DFT results

With ωB97X-D3(BJ), we obtain for the vapor-phase ligand metathesis of PtF6 with TiCl4 giving PtClF5 and TiCl3F an entropy of reaction at 298 K and 1 bar of 29.4 J/(mol K) and a ZPE contribution to the enthalpy of reaction of -1.5 kJ/mol. With ωB97X-D3(BJ), we obtain for the vapor-phase ligand metathesis of MoOCl3 with SiH2Cl2 giving MoH(O)Cl2 and SiHCl3 an entropy of reaction at 298 K and 1 bar of -6.1 J/(mol K) and a ZPE contribution to the enthalpy of reaction of -1.2 kJ/mol.